## monoclinic cesium gold protactinium telluride Cs$_2$Au$_2$PaTe$_4$ (C2/m, no. 12)
HSE results
computed band gap: 1.5 eV

## tetragonal Be$_2$SnGeAs$_4$ (I$\bar{4}$, no. 82)
HSE06 + spin-orbit coupling results
thermopower S (undoped, T = 600 K): 6 μV/K

## trigonal cesium lithium vanadium chloride Cs$_2$LiVCl$_6$ (P$\bar{3}$m1, no. 164)
r2SCAN + spin-orbit coupling results
MCA constant: 0.0028 MJ/m³
magneto-crystalline anisotropy energy E$_{MCA}$: 0.0046 meV per magnetic atom

## orthorhombic Hf$_2$AsPS$_2$ (Imm2, no. 44)
r²SCAN results
VLT (10 nm film): 40 %

## Ba4B2ON4 (Cmce), Co on Ba's site, site 8f at 0 0.19 0.31, in the growth that favours it most
r2SCAN with HSE06 band edges results
E$_{form}$ at the VBM (q = +2): 1.43 eV
E$_{form}$ at the VBM (q = +1): 1.83 eV

## hexagonal Ti$_2$GaC (10$\bar{1}$0)/rhombohedral GeTe (11$\bar{2}$0) interface
r2SCAN+rVV10 with HSE06 band edges results
remark: this method failed a lab check: a barrier's change between two metals on one substrate
Schottky barrier height for holes: -0.03 eV

## triclinic CrAs$_2$F (P$\bar{1}$, no. 2)
r²SCAN results
E$_{hull}$: 185 meV per atom
E$_{coh}$: 3.51 eV/atom
DOS(E$_F$): 0.20 per eV per atom
γ$_{band}$: 1.88 mJ/(mol K²)
volumetric mass density: 5.00 g/cc

## tetragonal VPd$_6$Hg intermetallic (P4/mmm, no. 123)
r²SCAN results
magnitude of the Hg quadrupole coupling constant: 50.4 MHz
highest zero-field quadrupole resonance frequency of the Hg nuclei: 25.2 MHz

## hexagonal magnesium iridium palladium germanide Mg$_4$IrPdGe$_2$ (P$\bar{6}$m2, no. 187)
r²SCAN results
principal component of the electric field gradient at the iridium site: 4.82 ×10²¹ V/m²
asymmetry parameter of the electric field gradient at Ir: 0.00
magnitude of the Ir quadrupole coupling constant: 95.2 MHz
highest zero-field quadrupole resonance frequency of the Ir nuclei: 47.6 MHz

## tetragonal ordered Hf$_{0.5}$Ti$_{0.5}$O$_2$ (I4$_1$/a, no. 88), niobium at the titanium position
r2SCAN with HSE06 band edges results
remark: further charges may be stable
(0/+) defect level above the top of the valence band: 4.14 eV
(0/+) defect level below the bottom of the conduction band: 0.83 eV

## orthorhombic barium silver tin selenide BaAg$_2$SnSe$_4$ (I222, no. 23)
GW (G₀W₀@r2SCAN) results
computed smallest valence-to-conduction band separation at the same k-point: 1.50 eV
computed band gap including spin-orbit coupling: 1.16 eV
computed minimum direct band gap with spin-orbit coupling: 1.51 eV
experimental value: band gap = 1.42 eV (orthorhombic)

## Pnma FeB(110) on Fddd TiGe2(111)
r2SCAN+rVV10 results
separation work: 2.54 J m⁻²
smallest cross-interface atomic separation: 2.13 Å
Φ(FeB) − Φ(TiGe$_2$): 0.56 eV

## Cmcm ZrSi2(010) on Pm-3m Po(100)
r2SCAN+rVV10 results
remark: the work of separation and contact potential missed their lab checks
Φ(ZrSi$_2$) − Φ(Po): -0.50 eV

## monoclinic AuSeCl$_7$ (P2$_1$/c, no. 14), 197Au nuclear gamma resonance (NGR) spectrum
r2SCAN+rVV10 results
Au Mössbauer ΔE$_Q$: -0.29 mm/s
principal component of the electric field gradient at the gold site: -2.40 ×10²¹ V/m²
asymmetry parameter of the electric field gradient at Au: 0.90

## AuTeCl8 (P-1)
r2SCAN+rVV10 results
principal component of the electric field gradient at the gold site: -3.39 ×10²¹ V/m²
asymmetry parameter of the electric field gradient at Au: 0.56
magnitude of the Au quadrupole coupling constant: 44.8 MHz
highest zero-field quadrupole resonance frequency of the Au nuclei: 23.6 MHz

## LiPb2IrO6 (R3)
r²SCAN results
absolute value of the spin moment μ$_S$ at the Ir site (SOC included): 0.14 μ_B
total spin magnetic moment with spin-orbit coupling: 0.25 μB per formula unit

## tetragonal SrAu$_2$Bi$_2$ intermetallic (I4/mmm, no. 139), 197Au nuclear gamma resonance (NGR) spectrum
r2SCAN+rVV10 results
Au Mössbauer ΔE$_Q$: -2.67 mm/s
principal component of the electric field gradient at the gold site: -25.1 ×10²¹ V/m²
asymmetry parameter of the electric field gradient at Au: 0.00

## CaAu2In3 (Pmc21)
r²SCAN results
universal anisotropy: 0.68

## hexagonal zirconium trichloride (P6$_3$/mcm, no. 193)
BLYP results
remark: it relaxed far from the starting structure
computed band gap: 0.0 eV

## orthorhombic CoZnGa intermetallic (Pmmm, no. 47)
r²SCAN results
universal anisotropy: 1.1

## Sr2CoTaO6 (Fm-3m), at 600 K
r2SCAN+U results
median mean free path of heat carriers: 2.3 nm
median group velocity of heat-carrying phonons: 3.5 km/s
median relaxation time of heat-carrying phonons: 0.64 ps

## tetragonal Mg$_4$Ir intermetallic (I4/m, no. 87), 193Ir nuclear gamma resonance (NGR) spectrum
r²SCAN results
Ir Mössbauer ΔE$_Q$: 0.70 mm/s
principal component of the electric field gradient at the iridium site: 4.54 ×10²¹ V/m²
asymmetry parameter of the electric field gradient at Ir: 0.00

## tetragonal tantalum molybdenum oxide Ta$_2$MoO$_6$ (P4$_2$/mnm, no. 136)
r2SCAN+U shifted to the HSE06 gap results
coefficient of direct absorption for 589 nm light: 10 per μm

## orthorhombic Fe$_6$NiPt intermetallic (Cmmm, no. 65)
r²SCAN results
principal component of the electric field gradient at the platinum site: 9.67 ×10²¹ V/m²
asymmetry parameter of the electric field gradient at Pt: 0.58

## tetragonal LiHgPS$_4$ (I$\bar{4}$, no. 82)
r²SCAN results
magnitude of the Hg quadrupole coupling constant: 67.3 MHz
highest zero-field quadrupole resonance frequency of the Hg nuclei: 33.6 MHz

## monoclinic scandium chromium carbide Sc$_2$Cr$_2$C$_3$ (C2/m, no. 12)
r²SCAN results
Weiss temperature θ$_W$: 132 K

## Au2HfTe3 (C2/m)
r2SCAN + spin-orbit coupling results
remark: The undoped crystal's own electrons and holes change the coefficient by 10 μV/K or more up to 10¹⁹ per cm³ at 600 K and up to 10²⁰ at 900 K, and the second set's often at heavier doping and lower temperature too. Those values, of which some even have their sign reversed, hang on the gap, and on giving electrons and holes the same relaxation time. r2SCAN usually makes a gap too narrow. HSE06 gives these bands a gap of 0.71 eV
intrinsic Seebeck coefficient at 900 K with DOS scattering: 9 μV/K

## LaY2Pd (Pnma)
r²SCAN results
magnetic Curie temperature: 55 K
magnetic transition temperature from mean-field theory (MFT): 64 K
Weiss temperature θ$_W$: 64 K
spin-wave bandwidth: 166 meV

## orthorhombic iron(II) niobate (Pbcn, no. 60), iron hopping between interstitial positions, ion charge: 2, path: the easiest
r2SCAN+U on a learned potential's paths results
activation barrier for hopping: 1.01 eV

## NaLiHgSe2 (C2/m)
r2SCAN+rVV10 results
principal component of the electric field gradient at the mercury site: 51.8 ×10²¹ V/m²
asymmetry parameter of the electric field gradient at Hg: 0.32
magnitude of the Hg quadrupole coupling constant: 485 MHz
highest zero-field quadrupole resonance frequency of the Hg nuclei: 246 MHz

## tetragonal LaIrPF (P4/nmm, no. 129)
r²SCAN results
magnitude of the Ir quadrupole coupling constant: 205 MHz
highest zero-field quadrupole resonance frequency of the Ir nuclei: 102 MHz

## triclinic Ra$_2$Po$_3$ (P$\bar{1}$, no. 2)
r2SCAN+rVV10 shifted to the HSE06 gap results
589 nm refractive index: 2.73